## Na2TeSOF4 (Cm)
hybrid DFT (HSE06) results
remark: doubtful: it includes the strain energy of another functional's geometry
enthalpy of formation: -1.8 eV/atom

## Ba3 Ge1 O5 (P-43m, no. 215)
DFT (PBEsol) results
enthalpy of formation: -2.5 eV/atom

## La2 P1 Sb1 (P4/mmm, no. 123)
PET-OMat-S (machine-learned potential) results
enthalpy of formation: -1.3 eV/atom

## Ir1 Ru1 (P4/mmm, no. 123)
DFT (LDA) results
enthalpy of formation: 0.0 eV/atom

## HfTiZn (P4/nmm)
vdW-DF-cx results
remark: doubtful: it includes the strain energy of another functional's geometry
enthalpy of formation: -0.2 eV/atom

## Ca2 N2 S1 (C2/c, no. 15)
hybrid DFT (HSE06) results
enthalpy of formation: -1.1 eV/atom

## beta-ZnMoO4
DFT (PBEsol) results
enthalpy of formation: -1.8 eV/atom
expt.: ZnMoO4 (P-1): formation enthalpy -1139.7 kJ/mol, or -1.9687 eV/atom

## NbTiMo4 (P3m1)
hybrid DFT (HSE06) results
enthalpy of formation: -0.1 eV/atom

## Ag1 Al1 Au2 (Cmmm, no. 65)
DFT (r2SCAN) results
enthalpy of formation: -0.2 eV/atom

## Ge1 Pt3 Si2 Ti1 Zr2 (Imm2, no. 44)
DFT (r2SCAN) results
enthalpy of formation: -1.1 eV/atom

## Mg4 S1 Te3 (Pmm2, no. 25)
DFT (r2SCAN) results
enthalpy of formation: -1.2 eV/atom

## Cd1 Cu2 Pb1 S1 Te3 (Cm, no. 8)
DFT (r2SCAN) results
enthalpy of formation: -0.3 eV/atom

## Ag2 I4 Zn1 (P-42m, no. 111)
DFT (PBEsol) results
enthalpy of formation: -0.5 eV/atom

## Al1 Cd2 N4 P1 (Pmn21, no. 31)
r2SCAN+rVV10 results
remark: doubtful: it includes the strain energy of another functional's geometry
enthalpy of formation: -0.7 eV/atom

## Ga1 N2 Sc1 (P1, no. 1)
r2SCAN+D3(BJ)-ATM results
remark: doubtful: it includes the strain energy of another functional's geometry
enthalpy of formation: -1.2 eV/atom

## Ba3 O1 Si1 (Imma, no. 74)
MACE-MPA-0 (machine-learned potential) results
enthalpy of formation: -1.2 eV/atom

## O7 Si2 Sn1 Ti1 (C2, no. 5)
RPA@r2SCAN results
enthalpy of formation: -2.7 eV/atom

## Ir2 Si2 W1 (P-3m1, no. 164)
vdW-DF-cx results
enthalpy of formation: -0.2 eV/atom

## Ag1 Na1 S1 (P63/mmc, no. 194)
DFT (r2SCAN) results
enthalpy of formation: -0.7 eV/atom

## Cu2 Rh1 Zn3 (P4/mmm, no. 123)
r2SCAN+rVV10 results
enthalpy of formation: -0.2 eV/atom

## La1 Mg4 Sr1 (F-43m, no. 216)
hybrid DFT (HSE06) results
remark: doubtful: it includes the strain energy of another functional's geometry
enthalpy of formation: -0.1 eV/atom

## Ge2 O12 Y5 (C2/m, no. 12)
DFT (PBEsol) results
enthalpy of formation: -3.0 eV/atom

## Ir1 Mg1 Zn1 (I4mm, no. 107)
PET-OMAD-S (machine-learned potential) results
enthalpy of formation: -0.3 eV/atom

## Al1 Mg2 Ti1 (P4/mmm, no. 123)
hybrid DFT (HSE06) results
enthalpy of formation: -0.1 eV/atom